Relaxed structures from a DFT study of these cases:
- interstitial O in PdAl (P213)
- interstitial O next to a vacancy of Al in PdAl (P213)
- off-center O on Pd's site in PdAl (P213)
- O at a vacancy of Pd near Pd on Al's site in PdAl (P213)

They can include metastable forms and reference structures, such as a clean host or a free molecule. Learned potentials proposed many of the starting structures, and made any amorphous part.

A periodic cell (Al107OPd108), relaxed in r2SCAN:
216
Lattice="14.5972 0 0 0 14.5972 0 0 0 14.5972" pbc="T T T"
Pd 5.597 0.717 0.702
Pd 10.448 0.717 0.717
Pd 0.723 0.777 0.747
Al 1.66 3.227 0.704
Al 6.553 3.187 0.741
Al 11.365 3.181 0.729
Pd 5.564 5.572 0.732
Pd 10.456 5.584 0.722
Pd 0.723 10.45 0.72
Pd 5.588 10.443 0.721
Pd 10.455 10.446 0.722
Pd 0.744 5.577 0.753
Al 1.691 8.046 0.769
Al 6.535 8.038 0.767
Al 11.415 8.05 0.755
Al 1.669 12.928 0.755
Al 6.545 12.917 0.76
Al 11.403 12.916 0.754
Pd 4.114 3.11 1.557
Pd 13.793 3.141 1.61
Al 3.192 0.744 1.655
Al 12.911 0.746 1.679
Al 8.046 0.758 1.679
Pd 9.008 3.15 1.709
Al 8.054 5.635 1.674
Al 12.946 5.611 1.672
Pd 4.143 7.991 1.725
Pd 9.021 8.015 1.717
Pd 13.88 8.03 1.707
Al 3.196 10.482 1.673
Al 8.055 10.477 1.677
Al 12.922 10.493 1.677
Pd 4.145 12.879 1.706
Pd 9.006 12.88 1.716
Pd 13.875 12.891 1.712
Al 3.147 5.49 1.827
Pd 11.465 4.132 3.145
Pd 6.62 4.157 3.122
Pd 1.701 13.868 3.148
Al 0.729 1.681 3.22
Al 5.575 1.742 3.188
Al 10.471 1.672 3.19
Al 5.57 6.479 3.224
Al 10.511 6.53 3.189
Al 0.794 6.572 3.177
Pd 1.711 9.041 3.15
Pd 6.573 8.997 3.15
Pd 11.457 9 3.156
Al 0.747 11.416 3.19
Al 5.629 11.401 3.181
Al 10.482 11.4 3.19
Pd 6.564 13.897 3.154
Pd 11.432 13.869 3.152
O 1.008 3.392 3.819
Pd 3.207 1.495 4.146
Pd 7.995 1.727 4.148
Pd 12.858 1.694 4.14
Pd 3.993 4.122 4.06
Al 8.983 4.113 4.108
Al 13.905 4.062 4.106
Pd 12.949 6.544 4.135
Pd 8.022 6.584 4.14
Al 4.123 8.997 4.109
Al 8.981 8.968 4.107
Al 13.843 8.982 4.114
Pd 8.017 11.442 4.145
Pd 12.878 11.445 4.144
Al 4.142 13.764 4.117
Al 8.963 13.848 4.108
Al 13.834 13.842 4.116
Pd 3.11 6.68 4.159
Pd 3.147 11.431 4.153
Al 1.736 3.223 5.502
Pd 0.725 0.7 5.604
Pd 5.603 0.715 5.597
Pd 10.442 0.718 5.587
Al 6.483 3.231 5.586
Al 11.414 3.187 5.621
Pd 10.465 5.586 5.581
Pd 0.716 5.678 5.649
Pd 5.645 5.653 5.645
Al 11.428 8.041 5.616
Al 1.677 8.095 5.645
Al 6.553 8.071 5.628
Pd 10.453 10.445 5.584
Pd 0.713 10.467 5.593
Pd 5.591 10.468 5.591
Al 1.677 12.922 5.628
Al 6.555 12.923 5.627
Al 11.404 12.924 5.62
Al 8.055 0.766 6.545
Al 12.921 0.766 6.54
Al 3.218 5.59 6.454
Al 8.071 5.627 6.546
Al 12.922 5.617 6.539
Al 8.06 10.49 6.547
Al 12.909 10.504 6.545
Al 3.179 0.755 6.567
Pd 4.145 3.122 6.617
Pd 9.002 3.155 6.57
Pd 13.89 3.162 6.576
Pd 4.152 8.041 6.592
Pd 9.023 8.023 6.577
Pd 13.858 8.052 6.602
Al 3.19 10.499 6.556
Pd 4.148 12.891 6.586
Pd 9.011 12.887 6.58
Pd 13.871 12.885 6.586
Al 0.764 1.687 8.038
Al 10.487 1.683 8.047
Pd 6.583 4.145 8.02
Pd 11.442 4.149 8.016
Pd 1.713 4.158 7.975
Pd 1.713 9.023 8.033
Pd 6.582 9.021 8.026
Pd 11.445 9.017 8.023
Pd 1.714 13.871 8.035
Pd 6.584 13.875 8.025
Pd 11.446 13.881 8.017
Al 5.631 1.678 8.056
Al 10.491 6.548 8.053
Al 0.759 6.567 8.085
Al 5.625 6.555 8.067
Al 0.753 11.416 8.066
Al 5.624 11.413 8.065
Al 10.486 11.411 8.056
Pd 3.151 1.711 9.013
Pd 8.022 1.717 9.013
Pd 12.884 1.719 9.004
Al 4.104 4.117 8.966
Al 8.976 4.111 8.97
Al 13.847 4.116 8.962
Pd 3.153 6.572 8.994
Pd 8.022 6.582 9.013
Pd 12.888 6.584 9.007
Al 4.111 8.978 8.984
Al 8.976 8.977 8.977
Al 13.835 8.989 8.991
Pd 3.154 11.447 9.025
Pd 8.021 11.449 9.016
Pd 12.881 11.45 9.018
Al 4.114 13.839 8.987
Al 8.978 13.841 8.975
Al 13.84 13.845 8.975
Pd 0.719 0.723 10.444
Pd 10.451 0.72 10.444
Pd 0.718 5.59 10.45
Pd 10.452 5.588 10.449
Pd 5.589 0.72 10.453
Al 1.675 3.197 10.459
Al 6.543 3.191 10.485
Al 11.408 3.192 10.479
Pd 5.586 5.587 10.457
Al 1.685 8.054 10.492
Al 6.549 8.055 10.496
Al 11.409 8.056 10.489
Pd 0.723 10.453 10.46
Pd 5.588 10.451 10.458
Pd 10.453 10.451 10.451
Al 1.674 12.92 10.5
Al 6.543 12.918 10.495
Al 11.407 12.921 10.489
Al 3.185 0.751 11.394
Al 8.058 0.752 11.406
Al 12.919 0.75 11.389
Pd 4.147 3.15 11.427
Pd 9.014 3.155 11.44
Pd 13.877 3.156 11.428
Al 3.192 5.629 11.401
Al 8.056 5.626 11.408
Al 12.92 5.626 11.402
Pd 4.148 8.014 11.449
Pd 9.015 8.02 11.448
Pd 13.881 8.019 11.445
Al 3.194 10.483 11.418
Al 8.057 10.486 11.412
Al 12.921 10.491 11.414
Pd 9.016 12.883 11.446
Pd 4.146 12.883 11.453
Pd 13.881 12.887 11.453
Al 0.744 1.68 12.904
Al 5.626 1.676 12.912
Al 10.48 1.669 12.905
Pd 6.58 4.148 12.883
Pd 11.448 4.145 12.88
Pd 1.708 4.152 12.85
Al 0.765 6.547 12.927
Al 5.616 6.542 12.935
Al 10.491 6.543 12.92
Pd 1.721 9.004 12.891
Pd 6.58 9.008 12.891
Pd 11.448 9.01 12.884
Al 0.759 11.41 12.928
Al 5.623 11.403 12.925
Al 10.489 11.404 12.923
Pd 1.705 13.889 12.897
Pd 6.583 13.874 12.886
Pd 11.442 13.876 12.879
Pd 3.143 1.7 13.835
Pd 12.865 1.695 13.842
Al 4.107 4.121 13.798
Al 8.977 4.116 13.834
Al 13.847 4.128 13.818
Al 8.976 8.975 13.844
Al 13.846 8.979 13.838
Al 4.111 13.839 13.841
Al 8.976 13.835 13.841
Pd 8.028 1.712 13.87
Pd 3.15 6.554 13.913
Pd 8.019 6.58 13.878
Pd 12.892 6.586 13.871
Al 4.11 8.956 13.855
Pd 3.152 11.441 13.882
Pd 8.019 11.442 13.881
Pd 12.887 11.447 13.881
Al 13.841 13.854 13.853
